First-principles data

Formula & Case & Functional & Remark & Result \\
\hline
non-crystalline Ga-Zn oxide of metal composition Ga:Zn = 1:1 & O atom (bonded to 2 Ga and 2 Zn; 3.64 Å from the defect) at interstitial H (charge -1; as H on metal; nearest metals Zn at 1.6 Å, Zn at 1.8 Å, Ga at 2.9 Å, Zn at 3.2 Å and Zn at 3.3 Å) & r²SCAN & such values missed their lab check; a learned potential made the glass; usually not the lowest form at this charge; the sign means little, as η is near 1 & quadrupole coupling C_Q of ¹⁷O -2.49 MHz; field-gradient asymmetry η 0.95 \\
a-In–Ga–Zn–O with cation ratio In:Ga:Zn = 2:3:1 & O atom (bonded to 1 In, 2 Ga and 1 Zn; to 1 In, 1 Ga and 1 Zn without the defect; 3.33 Å from the defect) at interstitial H (charge +1; as a hydroxyl; nearest metals Ga at 2.6 Å, In at 2.7 Å, In at 2.7 Å, Zn at 3.2 Å and Ga at 3.2 Å) & HSE06 on r²SCAN geometries & such values missed their lab check; a learned potential made the glass; includes a lasting rearrangement of the glass & quadrupole coupling C_Q of ¹⁷O 3.46 MHz \\
a-In–Ga–Zn–O with cation ratio In:Ga:Zn = 5:1:6 & O atom (bonded to 4 Zn; 3.39 Å from the defect) at an O vacancy holding one H (charge -1; as H on metal; the missing O was bonded to 1 In, 1 Ga and 2 Zn; nearest metals Ga at 1.5 Å, Zn at 1.9 Å, In at 2.0 Å, Zn at 2.7 Å and Zn at 2.8 Å) & LAK on r²SCAN geometries & such values missed their lab check; a learned potential made the glass; it may ionize in a larger cell; metals trap two of the electrons, and in HSE06 such forms are almost never as stable as charge +1; the sign means little, as η is near 1 & quadrupole coupling C_Q of ¹⁷O -2.14 MHz \\
non-crystalline Ga-Zn oxide of metal composition Ga:Zn = 2:1 & O atom (bonded to 1 Ga and 2 Zn; 3.18 Å from the defect) at an O vacancy holding one H (charge +1; as H on metal; the missing O was bonded to 2 Ga and 1 Zn; nearest metals Ga at 1.6 Å, Zn at 1.9 Å, Ga at 2.1 Å, Zn at 3.4 Å and Zn at 3.7 Å) & LAK on r²SCAN geometries & such values missed their lab check; a learned potential made the glass & quadrupole coupling C_Q of ¹⁷O 3.13 MHz \\
non-crystalline In-Ga oxide of metal composition In:Ga = 1:2 & O atom (bonded to 2 In and 1 Ga; 2.82 Å from the defect) at an O vacancy (charge 0; the missing O was bonded to 1 In and 3 Ga; nearest metals Ga at 1.6 Å, Ga at 1.7 Å, Ga at 2.3 Å, In at 2.7 Å and Ga at 3.2 Å) & HSE06 on r²SCAN geometries & such values missed their lab check; a learned potential made the glass & quadrupole coupling C_Q of ¹⁷O 5.28 MHz \\
amorphous In-Ga-Zn oxide (In:Ga:Zn = 1:3:6) & O atom (bonded to 1 Ga and 3 Zn at 1.85 to 2.16 Å), defect-free, quenched sample 5 & HSE06 on r²SCAN geometries & such values missed their lab check; a learned potential made the glass & quadrupole coupling C_Q of ¹⁷O 3.21 MHz \\
a-In–Ga–Zn–O with cation ratio In:Ga:Zn = 2:1:3 & O atom (bonded to 2 In and 1 Ga; 3.12 Å from the defect) at an O vacancy with one H 2.6 Å away (charge -1; as H on metal; the missing O was bonded to 3 In and 1 Zn; the metals nearest to the vacant site are In at 1.8 Å, Zn at 2.3 Å, In at 2.3 Å, In at 2.6 Å and Zn at 2.8 Å) & r²SCAN & such values missed their lab check; a learned potential made the glass; it may ionize in a larger cell; metals trap two of the electrons, and in HSE06 such forms are almost never as stable as charge +1 & quadrupole coupling C_Q of ¹⁷O 4.88 MHz; field-gradient asymmetry η 0.48 \\
a-In–Ga–Zn–O with cation ratio In:Ga:Zn = 1:4:1 & O atom (bonded to 3 Ga; 3.56 Å from the defect) at interstitial H (charge +1; as a hydroxyl; nearest metals Ga at 2.3 Å, Zn at 2.3 Å, Ga at 2.4 Å, Ga at 2.5 Å and In at 2.8 Å) & r²SCAN & such values missed their lab check; a learned potential made the glass & quadrupole coupling C_Q of ¹⁷O 6.25 MHz; field-gradient asymmetry η 0.29 \\
InGaZnO₄ in the amorphous phase & O atom (bonded to 1 In, 2 Ga and 1 Zn; to 1 In, 2 Ga and 2 Zn without the defect; 3.96 Å from the defect) at an O vacancy with one H 2.3 Å away (charge -1; as H on metal; the missing O was bonded to 3 In and 1 Ga; the metals nearest to the vacant site are In at 1.9 Å, In at 1.9 Å, Ga at 2.1 Å, In at 2.6 Å and Ga at 3.6 Å) & LAK on r²SCAN geometries & such values missed their lab check; a learned potential made the glass; it may ionize in a larger cell; metals trap two of the electrons, and in HSE06 such forms are almost never as stable as charge +1 & quadrupole coupling C_Q of ¹⁷O 2.25 MHz \\
non-crystalline In-Ga oxide of metal composition In:Ga = 3:1 & O atom (bonded to 3 In; 3.33 Å from the defect) at interstitial H (charge -1; as H on metal; nearest metals In at 1.8 Å, In at 2.1 Å, In at 2.8 Å, In at 2.9 Å and In at 3.5 Å) & HSE06 on r²SCAN geometries & such values missed their lab check; a learned potential made the glass; usually not the lowest form at this charge & quadrupole coupling C_Q of ¹⁷O 5.06 MHz \\
non-crystalline In-Zn oxide of metal composition In:Zn = 2:1 & O atom (bonded to 3 In and 1 Zn; 3.06 Å from the defect) at interstitial H (charge -1; as H on metal; nearest metals In at 1.8 Å, In at 1.9 Å, Zn at 2.9 Å, In at 3.0 Å and In at 3.2 Å) & HSE06 on r²SCAN geometries & such values missed their lab check; a learned potential made the glass; usually not the lowest form at this charge; the sign means little, as η is near 1 & quadrupole coupling C_Q of ¹⁷O -1.58 MHz \\
Ga₂O₃ in the amorphous phase & O atom (bonded to 3 Ga; 3.43 Å from the defect) at interstitial H (charge -1; as H on metal; nearest metals Ga at 1.5 Å, Ga at 2.5 Å, Ga at 2.8 Å, Ga at 3.2 Å and Ga at 3.4 Å) & LAK on r²SCAN geometries & such values missed their lab check; a learned potential made the glass; usually not the lowest form at this charge & quadrupole coupling C_Q of ¹⁷O 5.10 MHz \\